With r²SCAN molecular dynamics, we obtain for one impact of a neutral 25 eV Xe atom on clean Si(100)-p(2×2) (buckled dimers) + 10.2 Cl/nm² (normal incidence, b = 1.55 Å and 1.81 Å to Cl atoms at 0.7 Å and 1.9 Å below the top respectively, Ts = 0 K) (remark: one trajectory, not a mean) a final KE of the retained atoms (t = 661 fs) of 4.04 eV, a potential energy change at the end of the simulation (661 fs) of 7.94 eV and a total energy absorbed by the damping that represents the bulk at the final time of 661 fs of 9.04 eV.